First-principles data

* bare rutile SnO2(110), ordered monolayer of the phosphonic acid C4H11O3P (R-PO(OH)2 → RPO3H* + H*, R = butyl, H* on a surface anion), 2.33 molecules/nm², 1 per cell: optB88-vdW on rev-vdW-DF2 geometries (remark: this kind of calculation missed its lab check; sensitive to the slab's thickness; such changes were mostly too negative; protons moved, so the layer isn't quite the equation's product) vacuum level shift ΔE_vac on coating, excluding band bending -1.21 eV